DFT results

According to DFT-PBEsol, cubic cuprous nitride (-2.4% uniaxial strain along [001]) has a lowest zone-center optical phonon frequency (negative if imaginary) of 84.89 cm-1.

At the DFT-PBE level, AlInNSb (space group No. 160) (-0.75% uniaxial strain along [1-100]) shows an average DOS within approximately ±0.2 eV of the Fermi level of 0.244 states/eV per atom and a σ_uniaxial (tensile > 0) of -0.194 GPa.

According to DFT-PBE, ordered Ga₀.₇₅Al₀.₂₅N (space group No. 156) (-0.75% uniaxial strain along [0001]) has a total energy per atom referenced to zero strain of 0.699 meV/atom and a σ_uniaxial (tensile > 0) of -2.486 GPa.

According to DFT-PBEsol, a sheet of GaTe has an ionization energy of 5.09 eV.

According to DFT-PBE, PbSnS2 (space group R-3m) has a V/N of 25.9 Å3/atom.

At the rSCAN level, BiSb3Se4Te2 (space group R3m) (remark: doubtful: it includes the strain energy of another functional's geometry) shows a formation energy from the elements of -0.25 eV atom⁻¹.

When Be (hcp, P63/mmc) at ambient pressure is measured, a = 2.27, c = 3.59 Å (298 K). When Be (α, P63/mmc) at ambient pressure is measured, the density is 1.85 g/cm³. At the DFT-PBEsol level, Be (beryllium) (space group No. 194) (at 8 GPa) shows a lattice parameter a of 2.211 Å, a lattice constant c of 3.498 Å, a ρ of 2.020 g/cm^3, an average nearest-neighbor distance of 2.166 Å, a shortest Be–X distance (X in the first shell) of 2.166 Å and a maximum first-shell bond length around beryllium of 2.211 Å.

According to rigid-ion Morse (force field), Mg3ZnO4 (space group Pm-3m) (+3.6% shear strain between [001] and [110]) has a lowest zone-center optical phonon frequency (negative if imaginary) of 185.8 cm-1.

At the DFT-PBEsol level, BiNa₆Sb (space group No. 187) shows a V/N of 29.6 Å3/atom.

At the MACE-MPA-0 (machine-learned potential) level, Nb2RuAg (space group P4/mmm) shows a lowest zone-center optical phonon frequency (negative if imaginary) of 67.30 cm-1.

According to HSEsol, GeO₃Ti (space group No. 99) has a calculated electronic band gap of 2.65 eV.

At the DFT-PBEsol level, BiLiO₆Pb₂ (space group No. 146) shows a V/N of 14.0 Å3/atom.

At the DFT (r2SCAN) level, CuPtW₂ (space group No. 25) shows a ρ of 17.74 g/cm^3, an average nearest-neighbor distance of 2.678 Å, a lattice parameter a of 2.708 Å, a lattice parameter b of 4.425 Å, a lattice constant c of 4.894 Å and an average distance from the Cu site to its 12 nearest neighbors of 2.741 Å.

According to DFT-PBEsol, ZrGe3O8 (space group C222) (-1% biaxial strain in the (100) plane) has a maximum first-shell bond length around zirconium of 2.076 Å and a strain along the (100) plane normal of 1.042 %.

At the DFT-PBE level, Ge₂Si (space group No. 139) shows a ρ of 5.138 g/cm^3, an average nearest-neighbor distance of 2.724 Å, a lattice parameter a of 3.255 Å, a lattice constant c of 10.58 Å and a shortest Si nearest-neighbor distance of 2.724 Å.

At the DFT-PBEsol level, a sheet of MoSe₄V (on the lattice of WMoSe4) (remark: doubtful) shows a work function Φ of 5.49 eV.

According to SevenNet-l3i5 (machine-learned potential), AlLuO₆Sc₂ (space group No. 146) (remark: without LO-TO splitting) has a maximum zone-center phonon frequency (no LO-TO splitting) of 646 cm-1.

According to r2SCAN+rVV10, CMoNTi (space group No. 160) has a calculated electronic band gap of 0.00 eV.

According to hybrid DFT (HSE06), a sheet of ordered MoS₁.₅Se₀.₅ (+0.5% biaxial strain in its plane) has a calculated smallest valence-to-conduction band gap at the same k-point of 2.093 eV.

According to DFT-PBE, Al₅InP₆ (space group No. 8) (-2% uniaxial strain along [010]) has a V/N of 21.5 Å3/atom.

According to PBE+U, Co₄Gd₂Ge₇Zr₂ (space group No. 139) has a lattice parameter a of 13.55 Å and a lattice constant c of 5.339 Å.

At the DFT (LDA) level, ordered GaP₀.₅Sb₀.₅ (space group No. 160) (-3% biaxial strain in the (0001) plane) shows an average DOS within approximately ±0.2 eV of the Fermi level of 0.057 states/eV per atom, a total energy per atom referenced to zero strain of 21.34 meV/atom and a ⟨σ∥⟩ (tension positive) of -5.028 GPa.

In the lab, TiN (Fm-3m) shows a shear modulus of 192 GPa (cubic), a Young's modulus of 345 GPa, a C11 of 625 GPa (cubic) and a C12 of 171 GPa (cubic). According to DFT (LDA), rock-salt titanium mononitride has an average DOS within approximately ±0.2 eV of the Fermi level of 0.389 states/eV per atom, a Fermi velocity averaged over the Fermi surface of 7.479 10⁵ m/s, a Hill-averaged shear modulus GH of 216.3 GPa, a Young's modulus E in the Hill approximation of 531.2 GPa, a C11 of 704.5 GPa and a C12 of 136.2 GPa.

At the PBE+D3(BJ) level, Bi₂ITe (space group No. 166) (+1.5% biaxial strain in the (0001) plane, other dimensions held) shows an average nearest-neighbor distance of 3.124 Å, a shortest I–X distance (X in the first shell) of 3.296 Å and a maximum first-shell bond length around iodine of 3.296 Å.

At the DFT-PBE level, MnNO₂Sr (space group No. 123) shows a ρ of 5.442 g/cm^3, an average nearest-neighbor distance of 2.061 Å, a lattice parameter a of 3.983 Å, a lattice constant c of 3.626 Å and an average distance from the Mn site to its 6 nearest neighbors of 1.932 Å.

At the DFT (LDA) level, a sheet of BiGaSeTe₂ shows an ionization energy of 5.28 eV.

At the DFT-PBEsol level, B₄Cr₃Ga (space group No. 47) (+3.6% biaxial strain in the (001) plane) shows a V/N of 9.0 Å3/atom.

According to PET-OMat-S (machine-learned potential), Co₉Rh (space group No. 38) has a formation energy from the elements of 0.01 eV atom⁻¹.

According to DFT-PBEsol, Al₂B₃P₅ (space group No. 160) has a calculated electronic band gap of 0.00 eV.

According to PET-OMat-S (machine-learned potential), BiGeS₄Sb (space group No. 160) (remark: doubtful: it includes the strain energy of another functional's geometry) has a formation energy from the elements of 0.00 eV atom⁻¹.

At the hybrid DFT (HSE06) level, ordered Hf₀.₅Ti₀.₅S₂ (space group No. 164) (+1% biaxial strain in the (0001) plane) shows a calculated electronic band gap of 1.09 eV.

According to DFT-PBE, CGa₂S (space group No. 160) (-2% uniaxial strain along [0001]) has an average strain perpendicular to the loading direction of 0.251 %.